a Ga dangling bond (backed by three N) near the interface of SiO2 on the polar faces of GaN (0.7 Å into the GaN from interface 1, the Ga face, (0001), of GaN against SiO2, total charge 0, reaction: among the atoms of Ga-H + H2O, a step that breaks Ga-H and O-H and forms Ga-O, Ga-H and H-H) was studied in HISS (remark: one path at one site in one model; not checked against measurements), where its E_IS − [E(neutral passivated site) + E(H2O, gas)] equals -1.42 eV and its final-state energy E_FS measured from the neutral passivated site and gas-phase H2O at infinite separation equals -0.33 eV.
a Ge dangling bond (backed by two Si and one Ge) near the interface of SiO2 on relaxed Si0.5Ge0.5(001) (1.4 Å into the Si0.5Ge0.5 from interface 1, total charge 0, reaction: Ge-Cl + H2O → Ge-OH + HCl) was studied in r²SCAN (remark: one path at one site in one model; an end point may not be fully relaxed; not checked against measurements), where its E_IS − [E(neutral passivated site) + E(H2O, gas)] equals 0.04 eV and its final-state energy E_FS measured from the neutral passivated site and gas-phase H2O at infinite separation equals 0.81 eV.